Simulation summary

Formula & System & Theory & Work function Φ [eV] \\
\hline
BaPdP & (11-20) film, about 8 Å thick (on the ordered crystal's own axes) & r2SCAN & 3.13 \\